Q: What does r2SCAN+rVV10 give for the previously adsorbate-free (10-10) face of GaN loaded with 3.0 HBr per square nanometer (surface unit cell of 0.99 nm²)?
A: The Q_Bader (mean, before modification) of surface N that ends up bonded to 1 added H is -1.59 e, the mean QTAIM (Bader) atomic charge of surface N in the modified surface, 1 added H attached is -1.50 e, the initial mean bond distance to back-bonded Ga neighbors, intact bonds, for surface N that takes up 1 added H is 1.858 Å and the mean bond distance from surface N carrying 1 added H to its back-bonded Ga neighbours, intact bonds, after modification is 1.938 Å.

Task: estimate the r2SCAN+rVV10 result for initially bare GaAs(110), after adsorbing 11.8 H per nm² (1.35 nm² cell) (remark: a rebuilt layer, which a real surface needn't reach).
Answer: Q_Bader (mean, before modification) of surface As that ends up bonded to 1 added H -0.66 e, mean QTAIM (Bader) atomic charge of surface As in the modified surface, 1 added H attached -0.32 e, initial mean bond distance to back-bonded Ga neighbors, intact bonds, for surface As that takes up 1 added H 2.440 Å and mean bond distance from surface As carrying 1 added H to its back-bonded Ga neighbours, intact bonds, after modification 2.462 Å

Q: What does r2SCAN+rVV10 give for H-terminated 4H-SiC(0001) (one H per top Si) with 12.2 H per nm² replaced by I (surface unit cell of 0.98 nm²) (remark: a rebuilt layer, which a real surface needn't reach; on the hexagonally stacked one of this polytype's two terraces)?
A: The Q_Bader (mean, before modification) of surface C that ends up bonded to 1 added I is -2.89 e, the mean QTAIM (Bader) atomic charge of surface C in the modified surface, 1 added I attached is -2.25 e, the initial mean bond distance to back-bonded Si neighbors, intact bonds, for surface C that takes up 1 added I is 1.883 Å and the mean bond distance from surface C carrying 1 added I to its back-bonded Si neighbours, intact bonds, after modification is 1.896 Å.

Task: estimate the r2SCAN+rVV10 result for HCl-dosed β-Si3N4(10-10) with 4.5 nm⁻² NH2 and 4.5 nm⁻² NH, at HCl coverage 3.0 nm⁻² (surface unit cell of 1.32 nm²).
Answer: Q_Bader (mean, before modification) of surface N that ends up bonded to 1 added H -1.78 e, mean QTAIM (Bader) atomic charge of surface N in the modified surface, 1 added H attached -1.68 e, initial mean bond distance to back-bonded Si neighbors, intact bonds, for surface N that takes up 1 added H 1.721 Å and mean bond distance from surface N carrying 1 added H to its back-bonded Si neighbours, intact bonds, after modification 1.819 Å

Q: What does r2SCAN+rVV10 give for initially bare tetragonal SrTiO3(001), TiO2-ended, after replacing 7.4 O per nm² by S (1.21 nm² cell) (remark: a rebuilt layer, which a real surface needn't reach)?
A: The mean Bader charge of lifted surface Sr bonded to 4 S from the added atoms, before modification is 1.62 e, the mean Bader charge of lifted surface Sr bonded to 4 S from the added atoms, after modification is 1.61 e, the d_avg of uncleaved strontium–oxygen back bonds before the surface is modified (surface Sr subsequently raised and coordinated by 4 added S) is 2.628 Å and the mean intact Sr–O back-bond length after modification for a raised surface Sr atom bound to 4 added S is 2.461 Å.

Task: estimate the r2SCAN+rVV10 result for fluorinated anatase TiO2(101), with 5.2 terminal F and 5.2 bridging F per nm², after adsorbing 6.9 HF per nm² (surface unit cell of 1.16 nm²) (remark: a rebuilt layer, which a real surface needn't reach).
Answer: Q_Bader (mean, before modification) of surface O that ends up bonded to 1 added H -1.18 e, mean QTAIM (Bader) atomic charge of surface O in the modified surface, 1 added H attached -1.23 e, initial mean bond distance to back-bonded Ti neighbors, intact bonds, for surface O that takes up 1 added H 1.963 Å and mean bond distance from surface O carrying 1 added H to its back-bonded Ti neighbours, intact bonds, after modification 1.971 Å

Q: What does r2SCAN+rVV10 give for initially clean m-ZrO2(001) with 11.2 HF/nm² adsorbed (rearranged structure) (surface unit cell of 1.07 nm²) (remark: a rebuilt layer, which a real surface needn't reach)?
A: The Q_Bader (mean, before modification) of surface O that ends up bonded to 1 added H is -1.23 e, the mean QTAIM (Bader) atomic charge of surface O in the modified surface, 1 added H attached is -1.24 e, the initial mean bond distance to back-bonded Zr neighbors, intact bonds, for surface O that takes up 1 added H is 1.967 Å and the mean bond distance from surface O carrying 1 added H to its back-bonded Zr neighbours, intact bonds, after modification is 2.089 Å.

Q: What does r2SCAN+rVV10 give for AlN(0001), with NH2 on three in four of the top Al atoms and NH3 on the rest, after adsorbing 2.0 HF per nm² (1.00 nm² cell) (remark: the polar slab has an unscreened field)?
A: The Q_Bader (mean, before modification) of surface N that ends up bonded to 1 added H is -1.53 e and the mean QTAIM (Bader) atomic charge of surface N in the modified surface, 1 added H attached is -1.38 e.

Task: estimate the r2SCAN+rVV10 result for bare Au(100) following iodine adsorption, 3.0 × 10¹⁴ cm⁻² I added (surface unit cell of 1.34 nm²).
Answer: Q_Bader (mean, before modification) of surface Au that ends up bonded to 1 added I -0.05 e, mean QTAIM (Bader) atomic charge of surface Au in the modified surface, 1 added I attached 0.01 e, pre-modification average Au–Au back-bond distance (bonds that remain unbroken) at surface Au sites that bind 1 added I 2.891 Å and average length of the unbroken Au–Au back bonds after surface modification, for surface Au atoms with 1 added I attached 2.952 Å

Q: What does r2SCAN+rVV10 give for initially pristine α-MoO3(010) with HCl adsorbed at 5.4 nm⁻² (surface unit cell of 1.29 nm²) (remark: a rebuilt layer, which a real surface needn't reach; the slab may be too thin)?
A: The Q_Bader (mean, before modification) of surface Mo that ends up bonded to 1 added Cl is 2.80 e, the mean QTAIM (Bader) atomic charge of surface Mo in the modified surface, 1 added Cl attached is 2.72 e, the initial mean bond distance to back-bonded O neighbors, intact bonds, for surface Mo that takes up 1 added Cl is 1.953 Å and the mean bond distance from surface Mo carrying 1 added Cl to its back-bonded O neighbours, intact bonds, after modification is 1.922 Å.

Q: What does r2SCAN+rVV10 give for 12.8 S atoms nm⁻² on initially bare CoSi2(111) ending in a Si-Co-Si trilayer (surface unit cell of 1.10 nm²) (remark: a rebuilt layer, which a real surface needn't reach)?
A: The Q_Bader (mean, before modification) of surface Co that ends up bonded to 2 added S is -1.02 e, the mean QTAIM (Bader) atomic charge of surface Co in the modified surface, 2 added S attached is -0.52 e, the initial mean bond distance to back-bonded Si neighbors, intact bonds, for surface Co that takes up 2 added S is 2.293 Å and the mean bond distance from surface Co carrying 2 added S to its back-bonded Si neighbours, intact bonds, after modification is 2.317 Å.

Q: What does r2SCAN+rVV10 give for a rutile-type GeO2(110) slab with 0.9 HBr per nm² adsorbed on its originally bare surface (surface unit cell of 1.07 nm²) (remark: sensitive to the slab's thickness)?
A: The Q_Bader (mean, before modification) of surface Ge that ends up bonded to 1 added Br is 2.52 e, the mean QTAIM (Bader) atomic charge of surface Ge in the modified surface, 1 added Br attached is 2.40 e, the initial mean bond distance to back-bonded O neighbors, intact bonds, for surface Ge that takes up 1 added Br is 1.852 Å and the mean bond distance from surface Ge carrying 1 added Br to its back-bonded O neighbours, intact bonds, after modification is 1.920 Å.

Task: estimate the r2SCAN+rVV10 result for the ZrN(100) surface carrying 14.3 adsorbed fluorine atoms per nm², with no adsorbates beforehand (surface unit cell of 0.84 nm²) (remark: a rebuilt layer, which a real surface needn't reach; the slab may be too thin).
Answer: Q_Bader (mean, before modification) of surface Zr that ends up bonded to 1 added F 1.99 e, mean QTAIM (Bader) atomic charge of surface Zr in the modified surface, 1 added F attached 2.42 e, initial mean bond distance to back-bonded N neighbors, intact bonds, for surface Zr that takes up 1 added F 2.268 Å and mean bond distance from surface Zr carrying 1 added F to its back-bonded N neighbours, intact bonds, after modification 2.274 Å

Task: estimate the r2SCAN+rVV10 result for W(110) precovered with 0.5 ML O in threefold hollow sites (2×1), with 7.1 Cl/nm² then adsorbed (surface unit cell of 1.13 nm²) (remark: a rebuilt layer, which a real surface needn't reach).
Answer: Q_Bader (mean, before modification) of surface W that ends up bonded to 1 added Cl 0.51 e, mean QTAIM (Bader) atomic charge of surface W in the modified surface, 1 added Cl attached 0.90 e, average length of intact back bonds to O and W before modification, for surface W that bonds to 1 added Cl 2.635 Å and mean back-bond length after the modification step for surface tungsten bearing 1 added Cl (intact bonds to oxygen and tungsten only) 2.649 Å

Q: What does r2SCAN+rVV10 give for bare buckled-dimer Ge(100), p(2×2) cell, following nitrogen adsorption to 9.4 × 10¹⁴ cm⁻² (surface unit cell of 1.28 nm²) (remark: a rebuilt layer, which a real surface needn't reach)?
A: The Q_Bader (mean, before modification) of surface Ge that ends up bonded to 2 added N is 0.03 e, the mean QTAIM (Bader) atomic charge of surface Ge in the modified surface, 2 added N attached is 1.07 e, the pre-modification average Ge–Ge back-bond distance (bonds that remain unbroken) at surface Ge sites that bind 2 added N is 2.491 Å and the average length of the unbroken Ge–Ge back bonds after surface modification, for surface Ge atoms with 2 added N attached is 2.473 Å.

Q: What does r2SCAN+rVV10 give for the initially bare (0001) surface of α-Al2O3 after O → 2 Br exchange at 5.1 O sites per nm² (surface unit cell of 1.37 nm²) (remark: a rebuilt layer, which a real surface needn't reach)?
A: The mean Bader charge of lifted surface Al bonded to 4 Br from the added atoms, before modification is 2.60 e and the mean Bader charge of lifted surface Al bonded to 4 Br from the added atoms, after modification is 2.37 e.

Q: What does r2SCAN+rVV10 give for Si(100)-(2×1), with one Br on each dimer atom, after replacing 5.1 Br per nm² by F (1.18 nm² cell)?
A: The Q_Bader (mean, before modification) of surface Si that ends up bonded to 1 added F is 0.64 e, the mean QTAIM (Bader) atomic charge of surface Si in the modified surface, 1 added F attached is 0.90 e, the pre-modification average Si–Si back-bond distance (bonds that remain unbroken) at surface Si sites that bind 1 added F is 2.375 Å and the average length of the unbroken Si–Si back bonds after surface modification, for surface Si atoms with 1 added F attached is 2.378 Å.

Task: estimate the r2SCAN+rVV10 result for SiO2(0001) (α-quartz, initially bare, Si-O-Si terminated) after O → 2 Cl substitution at 4.9 sites/nm² (surface unit cell of 1.44 nm²) (remark: a rebuilt layer, which a real surface needn't reach).
Answer: mean Bader charge of lifted surface Si bonded to 2 Cl from the added atoms, before modification 3.35 e, mean Bader charge of lifted surface Si bonded to 2 Cl from the added atoms, after modification 3.22 e, d_avg of uncleaved silicon–oxygen back bonds before the surface is modified (surface Si subsequently raised and coordinated by 2 added Cl) 1.605 Å and mean intact Si–O back-bond length after modification for a raised surface Si atom bound to 2 added Cl 1.611 Å

Q: What does r2SCAN+rVV10 give for initially bare monoclinic WO3(001), after adsorbing 5.5 HF per nm² (1.08 nm² cell)?
A: The Q_Bader (mean, before modification) of surface W that ends up bonded to 1 added F is 3.12 e, the mean QTAIM (Bader) atomic charge of surface W in the modified surface, 1 added F attached is 3.22 e, the initial mean bond distance to back-bonded O neighbors, intact bonds, for surface W that takes up 1 added F is 1.903 Å and the mean bond distance from surface W carrying 1 added F to its back-bonded O neighbours, intact bonds, after modification is 1.898 Å.